Relaxed structures from a DFT study of interstitial C near the interface of HfO2/SiO2 on Si(001) (model 2)

They can include metastable forms and reference structures, such as a clean host or a free molecule. Learned potentials proposed many of the starting structures, and made any amorphous part.

A periodic cell (CH8Hf66O260Si244, charge -1, net moment 1 μB), relaxed in HSE06:
579
Lattice="10.8885 10.8885 0 -10.8885 10.8885 0 -0.2638 -0.329 39.0348" pbc="T T T"
O 7.933 7.942 0.241
O -2.938 7.968 0.223
O 2.727 8.057 0.294
O 2.72 18.954 0.299
O -8.225 13.423 0.391
O 2.669 13.456 0.382
Si 1.641 6.881 0.621
Si 8.993 9.143 0.578
Si -1.869 9.158 0.575
Si 1.634 17.777 0.617
Si -1.931 3.413 0.739
Si 6.809 6.849 0.705
Si -4.057 6.867 0.686
Si 1.576 12.303 0.74
Si -3.532 12.492 0.653
Si 7.335 12.489 0.661
Si -1.924 14.309 0.746
Si -7.058 9.181 0.763
Si 3.836 9.172 0.76
Si -9.323 12.279 0.763
Si -7.145 14.564 0.81
Si 3.746 14.594 0.82
Si -0.12 8.007 1.761
Si -0.13 18.896 1.759
Si -2.871 5.221 1.92
Si -5.426 13.38 1.874
Si 5.457 13.394 1.879
Si -2.876 16.103 1.932
Si -0.128 2.513 1.973
Si -0.121 13.404 1.971
Si 2.616 5.289 2.073
Si -5.53 8.018 2.092
Si 5.351 8.014 2.107
Si -8.226 10.707 2.074
Si -2.801 10.739 2.057
Si 2.662 10.714 2.05
Si 8.079 10.737 2.061
Si 2.607 16.191 2.081
Si -1.434 6.616 3.208
Si -1.438 17.505 3.211
Si 1.2 3.925 3.346
Si 1.208 9.329 3.272
Si -6.797 12.069 3.328
Si 4.084 12.074 3.321
Si -4.205 14.782 3.337
Si 6.686 14.794 3.334
Si 1.202 20.21 3.279
Si 4.008 6.606 3.417
Si -4.198 9.416 3.408
Si 6.686 9.415 3.414
Si -1.374 12.02 3.397
Si 9.508 12.018 3.398
Si 1.199 14.817 3.35
Si 4.013 17.505 3.413
Si -2.781 7.983 4.634
Si -8.23 13.446 4.639
Si 2.657 13.448 4.64
Si -2.784 18.871 4.638
Si -0.133 5.295 4.684
Si 2.591 7.995 4.669
Si -0.053 10.662 4.738
Si -2.798 13.423 4.67
Si 8.088 13.427 4.667
Si -5.533 16.121 4.738
Si 5.355 16.127 4.736
Si -0.136 16.184 4.688
Si 2.592 18.883 4.672
Si -0.058 21.55 4.739
Si -5.545 10.734 4.776
Si 5.337 10.739 4.773
Si -1.467 3.912 6.04
Si -4.149 6.629 6.022
Si 1.254 6.633 6.037
Si -9.568 12.065 6.021
Si 1.32 12.066 6.022
Si -1.469 14.8 6.043
Si -4.15 17.514 6.023
Si 1.255 17.519 6.039
Si -6.937 9.346 6.057
Si -1.448 9.321 6.059
Si 3.951 9.346 6.055
Si -4.152 12.094 6.07
Si 6.733 12.097 6.067
Si -6.91 14.783 6.073
Si 3.98 14.786 6.071
Si -1.45 20.209 6.062
Si -0.066 2.541 7.362
Si -2.816 5.273 7.404
Si 2.617 5.28 7.403
Si -5.541 7.975 7.377
Si -0.087 7.973 7.42
Si 5.346 7.975 7.376
Si -8.26 10.715 7.426
Si -2.809 10.706 7.405
Si 2.628 10.714 7.426
Si 8.076 10.708 7.403
Si -5.515 13.445 7.425
Si -0.066 13.429 7.364
Si 5.373 13.447 7.425
Si -2.817 16.161 7.407
Si 2.618 16.167 7.404
Si -0.086 18.862 7.42
Si 1.267 3.906 8.746
Si -4.18 9.328 8.74
Si 6.708 9.329 8.739
Si -1.434 12.081 8.735
Si 9.454 12.082 8.734
Si 1.267 14.794 8.747
Si -1.455 6.618 8.765
Si 3.987 6.634 8.767
Si 1.263 9.345 8.775
Si -6.875 12.067 8.752
Si 4.014 12.068 8.751
Si -4.163 14.819 8.787
Si 6.727 14.82 8.786
Si -1.454 17.507 8.765
Si 3.988 17.522 8.768
Si 1.263 20.234 8.775
Si -0.108 5.25 10.111
Si -2.818 7.977 10.116
Si 2.635 8.002 10.147
Si -5.528 10.692 10.093
Si -0.134 10.685 10.106
Si 5.361 10.693 10.092
Si -8.23 13.446 10.081
Si 2.66 13.446 10.082
Si -2.751 13.47 10.119
Si 8.137 13.47 10.12
Si -0.107 16.139 10.111
Si -5.539 16.172 10.137
Si 5.351 16.172 10.138
Si -2.818 18.867 10.114
Si 2.636 18.89 10.147
Si -0.135 21.574 10.105
Si -9.627 12.071 11.359
Si -4.128 12.058 11.38
Si 1.263 12.07 11.358
Si 6.761 12.058 11.38
Si -4.164 6.634 11.498
Si 1.227 6.619 11.454
Si -1.495 9.335 11.506
Si -6.871 9.37 11.503
Si 4.018 9.37 11.503
Si -6.877 14.784 11.481
Si 4.012 14.784 11.482
Si -4.164 17.524 11.496
Si 1.227 17.508 11.454
Si -1.495 20.225 11.506
Si -1.417 3.936 11.558
Si -1.417 14.826 11.557
Si 0.021 2.511 12.807
Si 2.601 5.269 12.785
Si -2.859 10.743 12.834
Si 8.029 10.743 12.836
Si -8.305 10.772 12.754
Si 2.583 10.771 12.753
Si -5.443 13.382 12.755
Si 0.022 13.4 12.804
Si 5.446 13.382 12.756
Si 2.602 16.159 12.784
Si -2.84 5.294 12.922
Si -0.149 7.941 12.853
Si -5.472 8.03 12.869
Si 5.417 8.031 12.868
Si -2.84 16.184 12.92
Si -0.149 18.831 12.853
Si 3.999 6.623 14.09
Si 1.26 9.359 14.08
Si -6.918 12.136 14.076
Si -1.399 12.07 14.105
Si 3.969 12.135 14.075
Si 9.488 12.07 14.11
Si 3.998 17.512 14.092
Si 1.26 20.248 14.081
Si 1.379 3.84 14.223
Si -4.157 14.7 14.228
Si 1.378 14.73 14.22
Si 6.731 14.699 14.23
Si -4.227 9.479 14.308
Si 6.661 9.479 14.311
Si -1.543 17.578 14.349
Si -1.541 6.688 14.351
Si -5.928 15.781 15.303
Si 4.959 15.78 15.303
Si -0.341 4.928 15.372
Si -8.087 8.172 15.366
Si 2.801 8.17 15.363
Si -0.238 10.537 15.423
Si -7.493 13.997 15.413
Si 3.392 13.997 15.411
Si -0.341 15.82 15.367
Si -0.238 21.425 15.425
Si -2.507 2.663 15.54
Si -6.013 10.541 15.53
Si 4.872 10.54 15.53
Si -2.504 13.553 15.534
Si -2.607 8.462 15.682
Si 8.28 8.462 15.686
O -1.461 3.863 15.892
O -7.018 9.298 15.885
O 3.869 9.296 15.885
O -1.46 14.753 15.889
O -1.355 9.466 15.988
O -1.355 20.354 15.991
O 2.071 7.477 16.635
H -10.476 11.171 16.604
H 0.412 11.171 16.602
O 2.07 18.374 16.641
H 5.268 5.244 16.718
O 0.456 5.34 16.706
H 5.265 16.13 16.718
O 0.457 16.235 16.699
O -2.83 12.788 16.931
O 8.053 12.791 16.939
O -5.828 11.291 16.971
O 5.05 11.292 16.971
O -7.087 13.594 16.977
O 3.792 13.594 16.977
O -3.325 8.328 17.162
O 7.565 8.328 17.167
Si 1.188 6.478 17.527
Si 1.187 17.368 17.527
Si -6.232 12.57 17.897
Si 4.644 12.57 17.898
O 0.012 7.342 18.208
O 0.012 18.225 18.216
Si -3.268 12.351 18.433
Si 7.608 12.351 18.439
O 2.145 5.64 18.532
O -3.306 10.714 18.484
O 7.57 10.714 18.489
O 2.147 16.524 18.525
Si -3.31 9.104 18.596
Si 7.578 9.104 18.602
O -4.794 12.952 18.58
O 6.081 12.953 18.582
O -6.98 7.426 19.059
O 3.891 7.446 19.062
O -7.287 12.38 19.137
O 3.586 12.38 19.136
O -1.999 8.602 19.407
O -6.753 9.959 19.374
O 4.157 9.972 19.385
O -1.992 19.505 19.408
O -2.247 2.032 19.548
O 6.319 8.544 19.483
O -4.572 8.552 19.476
O -2.227 12.92 19.535
Si -0.55 7.897 19.605
Si -0.548 18.791 19.61
Si 3.077 6.202 19.712
Si 3.081 17.079 19.706
Si -6.143 8.551 19.859
Si 4.746 8.555 19.865
Si -7.261 11.213 20.226
Si 3.632 11.222 20.234
O 4.192 5.193 20.253
O 0.566 8.783 20.288
O 4.181 16.061 20.262
O 0.575 19.67 20.29
O -0.428 3.809 20.566
O -0.936 6.598 20.559
O -0.419 14.71 20.551
O -0.937 17.497 20.57
Si -1.245 2.407 20.812
O -4.108 5.807 20.774
Si -1.229 13.304 20.799
O -4.091 16.69 20.791
O 2.019 6.583 20.904
O -8.674 10.785 20.934
O 2.224 10.779 20.948
O 2.024 17.468 20.896
O -0.163 1.159 20.994
O -0.14 12.064 20.99
Si -5.467 16.02 21.303
Si 5.419 16.013 21.301
O -6.642 8.385 21.406
O 4.242 8.385 21.41
O -6.305 11.546 21.467
O 4.592 11.575 21.465
Hf -2.626 6.705 21.71
Hf 1.941 8.522 21.73
O -3.903 10.452 21.706
O 6.991 10.474 21.731
O -5.324 14.469 21.678
O 5.573 14.465 21.686
Hf -2.618 17.596 21.731
Hf 1.956 19.405 21.725
Hf 0.245 5.247 21.83
Hf 0.26 16.137 21.824
Si -9.877 11.444 21.917
Si 1.019 11.45 21.925
O -2.114 2.456 22.184
O -1.783 8.638 22.231
O -2.104 13.352 22.167
O -1.784 19.544 22.252
Si -5.19 11.094 22.502
Si 5.688 11.105 22.514
O 6.824 7.961 22.639
O -4.056 7.957 22.657
Si -3.179 9.358 22.669
Si 7.698 9.36 22.684
O -10.206 10.029 22.689
O 0.667 10.035 22.689
O -1.676 5.45 22.811
O -5.799 5.771 22.808
O 5.078 5.782 22.799
O -1.653 16.336 22.821
O -9.227 12.48 22.92
O 1.68 12.478 22.931
O 0.567 7.382 22.978
O 0.024 14.589 23.037
O 0.591 18.266 22.964
O 0.003 3.711 23.057
O 2.021 5.045 23.127
O 2.042 15.929 23.12
O -4.791 12.369 23.424
O -7.95 8.199 23.518
O 2.915 8.202 23.517
O 6.077 12.376 23.452
Hf 4.919 7.737 23.627
Hf -5.456 14.394 23.617
Hf 5.425 14.416 23.625
Hf -5.952 7.729 23.651
O -5.48 9.979 23.674
O 5.37 9.976 23.656
Hf -1.756 3.336 23.934
Hf -1.742 14.23 23.915
O -2.731 10.079 24.043
Hf 1.628 3.205 24.118
Hf -0.524 8.887 24.052
O 8.096 10.045 24.091
Hf 1.637 14.098 24.122
Hf -0.49 19.768 24.054
O -3.657 14.883 24.241
O -3.674 3.995 24.27
O -7.205 13.703 24.28
O 3.694 13.712 24.316
Hf 1.951 6.584 24.473
Hf 1.972 17.468 24.468
O -1.936 7.755 25.007
O -1.922 18.625 24.97
O -0.114 2.429 25.215
O 3.809 6.58 25.182
Hf -4.168 11.283 25.212
Hf 6.711 11.302 25.228
O -0.104 13.319 25.205
O 3.833 17.455 25.181
O -4.735 7.544 25.315
O 6.146 7.524 25.272
O -2.593 12.758 25.253
O 8.287 12.763 25.274
O 0.659 16.121 25.334
O 0.642 5.251 25.355
O 0.083 10.27 25.43
O 0.082 21.158 25.439
O 0.653 7.846 25.615
O 0.666 18.724 25.584
O -5.652 15.284 25.8
O -1.786 4.503 25.905
O 5.233 15.283 25.86
O -1.776 15.385 25.898
O -5.045 12.881 26.033
O 2.067 3.374 26.123
Hf -0.911 6.361 26.149
O 5.841 12.877 26.106
O 2.067 14.255 26.139
Hf -0.895 17.244 26.121
Hf -1.062 0.848 26.326
Hf -1.058 11.743 26.291
Hf -3.701 3.626 26.4
Hf 7.518 8.569 26.419
O 5.728 10.063 26.428
Hf -6.948 13.634 26.387
Hf 3.94 13.652 26.422
Hf -3.705 14.507 26.363
Hf -3.38 8.573 26.492
O -5.138 10.074 26.465
O -2.643 10.491 26.523
O 8.233 10.495 26.542
Hf 5.166 6.304 26.747
Hf -5.711 6.311 26.781
Hf 0.234 3.717 27.018
Hf 0.243 14.612 27.02
O -7.75 8.795 27.223
O 3.102 8.831 27.228
Hf 1.202 9.431 27.178
Hf -9.644 9.481 27.196
O -7.507 11.874 27.24
O 3.364 11.882 27.263
O -4.031 5.255 27.533
O -1.911 7.568 27.514
O -4.04 16.139 27.491
O -1.924 18.442 27.471
O -1.147 2.353 27.697
O -1.137 13.232 27.68
O 6.272 7.796 27.808
O -0.156 16.443 27.847
O 0.079 0.08 27.901
O -0.185 5.542 27.872
O -4.616 7.793 27.879
O 0.073 10.96 27.891
Hf 4.514 10.145 28.118
Hf -6.385 10.14 28.151
O -6.931 14.423 28.248
O 3.831 6.235 28.256
O -3.666 13.689 28.26
O 7.229 13.704 28.296
O 3.887 14.4 28.324
O 3.833 17.098 28.257
O 0.752 18.897 28.421
O 1.135 2.676 28.478
O 0.75 8.003 28.476
O 1.132 13.612 28.521
O -4.413 10.139 29.121
O 6.491 10.149 29.052
O -8.566 10.016 29.172
O 2.316 10.042 29.221
Hf 2.911 12.789 29.178
Hf -7.966 12.86 29.162
Hf -0.956 7.118 29.337
Hf -8.169 7.75 29.266
Hf 2.731 7.773 29.31
Hf -0.947 18.044 29.288
O -6.278 11.75 29.435
O 4.624 11.737 29.428
Hf -0.341 1.422 29.505
Hf -3.704 4.502 29.534
Hf -0.368 12.282 29.453
Hf -3.687 15.408 29.469
O 4.488 8.652 29.633
Hf -4.288 12.201 29.599
Hf 6.624 12.177 29.573
O -6.426 8.628 29.668
O -2.274 11.69 29.655
O 8.631 11.692 29.663
O -1.983 16.359 29.712
O -2.002 5.444 29.779
Hf 6.437 8.155 29.844
Hf -4.489 8.149 29.93
Hf 4.162 4.834 29.97
O -4.948 6.032 29.993
O 6.007 6.081 29.965
Hf 4.141 15.692 30.005
O -2.341 8.424 30.13
O -2.319 19.35 30.061
O -5.209 14.148 30.239
O 5.66 14.099 30.265
O -9.274 12.144 30.533
O 1.521 12.153 30.497
O 2.741 16.965 30.534
O 2.821 3.451 30.595
O 2.851 6.165 30.601
O -0.394 10.526 30.818
O 10.503 10.518 30.799
O 2.906 14.184 30.799
O -0.356 2.84 31.019
O -0.106 6.371 30.99
O -0.356 13.755 31.03
O -0.168 17.336 31.001
O 1.722 19.126 31.027
O 1.749 8.249 31.101
Hf -9.272 10.216 31.24
Hf 1.621 10.21 31.21
Hf 8.531 10.341 31.254
Hf -2.377 10.356 31.268
O -2.965 14.68 31.267
O -3.031 3.785 31.364
O -3.861 12.04 31.536
O 6.999 11.991 31.517
Hf -1.164 15.614 31.545
Hf -1.131 4.651 31.578
O -4.127 9.25 31.717
O 6.794 9.173 31.669
Hf 1.406 13.637 32.022
Hf 1.578 2.718 32.121
O 3.369 10.385 32.09
O 4.941 15.634 32.14
O -5.877 15.695 32.127
O -7.586 10.124 32.228
Hf 1.551 17.458 32.237
Hf 1.579 6.5 32.273
Hf 6.15 13.774 32.313
Hf -4.68 13.861 32.313
O 0.849 4.57 32.524
O 0.826 15.496 32.479
O -5.412 7.381 32.56
O 5.33 7.473 32.664
C -6.356 12.547 32.85
O 1.149 11.668 32.928
O 4.661 12.541 32.856
O -7.56 13.171 32.874
O -9.848 11.533 32.955
Si -6.141 6.023 33.143
Si 6.181 8.767 33.128
Si 4.748 6.029 33.188
Si -4.674 8.706 33.157
O 8.846 10.349 33.233
O -2.014 10.364 33.241
O -1.839 5.283 33.305
Si 4.198 11.065 33.279
O -1.884 16.217 33.273
O 3.196 17.207 33.333
O 3.184 6.207 33.424
Si -6.777 10.844 33.418
O 0.594 7.583 33.605
O 0.59 18.518 33.601
O 5.346 10.01 33.737
O -5.611 9.796 33.885
O -3.421 8.407 34.15
O 7.389 8.446 34.167
O -4.284 14.235 34.202
O 6.544 14.241 34.185
Si 1.694 11.842 34.441
O 1.611 13.532 34.415
O 1.394 2.527 34.513
O -5.334 5.781 34.508
O 5.629 5.777 34.512
Si -9.309 11.741 34.466
Si -2.302 9.53 34.596
Si 8.539 9.54 34.598
O 3.18 11.27 34.572
O -7.847 11.093 34.665
Si -1.638 16.026 34.843
Si -1.674 5.14 34.888
O -0.689 14.7 35.023
Si 0.044 7.627 35.098
Si 0.035 18.543 35.094
O -0.796 3.801 35.191
Si -4.525 4.569 35.204
O -0.933 8.919 35.227
Si -4.47 15.45 35.219
O -0.999 19.782 35.233
O -0.884 6.38 35.525
O -0.837 17.246 35.497
Si 0.709 3.5 35.65
O 0.781 11.306 35.649
Si 0.807 14.463 35.552
O -3.067 5.049 35.693
O -10.216 11.223 35.708
O -2.992 15.889 35.705
O 1.577 4.827 35.844
O -2.968 10.365 35.839
O 7.894 10.396 35.837
O 1.633 15.799 35.797
O 1.327 7.495 36.122
O 1.316 18.44 36.127
O -5.374 15.148 36.524
O 5.459 15.151 36.511
Si 1.901 6.118 36.771
Si 1.915 17.072 36.77
O 0.728 13.558 36.89
O 0.675 2.61 37
O 3.518 6.125 36.967
Si 0.244 12.015 37.009
O 3.529 17.078 36.983
Si 0.195 1.064 37.069
O -1.353 11.945 37.118
O -1.404 1.043 37.213
Si -2.528 10.842 37.31
Si 8.308 10.83 37.328
Si 4.674 5.149 37.564
Si 4.673 16.075 37.565
O -3.754 11.542 38.138
O 1.124 5.878 38.193
O -1.896 9.626 38.202
O 8.931 9.587 38.19
O 7.073 11.518 38.155
O 1.128 16.786 38.177
O 0.87 11.342 38.333
H -1.823 3.483 38.394
O 5.718 6.036 38.43
O -5.135 6.053 38.403
O -10.052 11.271 38.387
H -1.813 14.373 38.399
O 3.955 4.051 38.483
O 3.947 15 38.505
H -6.7 9.45 38.589
H 4.205 9.432 38.587
